Formula	Space group	System	Method	Remark	Surface energy [J/m^2]
KBiS2	P-3m1	(10-10) surface, 14.0 Å film	PET-OMAD-S (machine-learned potential)	-	0.32
ZrHf₂C₂N	#164	(11-20) slab, 9.8 Å thin film	PET-MAD-S 1.6 (machine-learned potential)	-	3.45
Al₃PtY₃Si₂	#189	(10-10) slab, 5.9 Å thin film	HSE06	doubtful: it includes the strain energy of another functional's geometry	1.29
NiRh₂Mg	#119	(100) slab, 5.6 Å thin film	SevenNet-l3i5 (machine-learned potential)	-	1.64
FrICl₂	#166	(11-20) slab, 9.5 Å thin film	HSE06	-	0.06
VNiGa	P-6m2	(11-20) surface, 4.1 Å film	HSE03	doubtful: it includes the strain energy of another functional's geometry	1.90
ScAu2Zn2Ga	P-3m1	(11-20) surface, 6.7 Å film	HSE06	doubtful: it includes the strain energy of another functional's geometry	0.98
Ir₅Mo₄V	#123	(110) slab, 3.9 Å thin film	HSE06	doubtful: it includes the strain energy of another functional's geometry	3.19
Co₃Si	#63	(110) slab, 14.2 Å thin film	BLYP	doubtful: it includes the strain energy of another functional's geometry	1.41
trilithium tantalate	#12	(010) slab, 6.1 Å thin film	PBEsol	-	1.19
V4ZnC2S	P-6m2	(11-20) surface, 6.0 Å film	N12	doubtful: it includes the strain energy of another functional's geometry	2.48
Al₄CuCo₂	#139	(110) slab, 9.8 Å thin film	EAM (force field)	-	1.26